Simulation summary

Compound & Space group & Case & Theory & Result \\
\hline
EuZnSiSe$_{4}$ & #40 & - & LDA & largest Si–ligand distance in the first coordination shell 2.313 angstrom \\
GeSi$_{2}$O$_{6}$ & #21 & -1% biaxial strain in the (001) plane & PBEsol & largest Si–ligand distance in the first coordination shell 1.619 angstrom; out-of-plane strain normal to (001) 1.233 % \\